First-principles data

We ran PET-OMat-S (machine-learned potential) on Ga$_3$PAs$_2$ (space group C2/m) (ordering with C2/m symmetry, 50% of pairs unlike) and found that its atomic volume is 18.8 Å³/atom. When PdCu2Al (space group P4/mmm) is calculated with DFT (LDA), the atomic volume is 12.4 Å³/atom.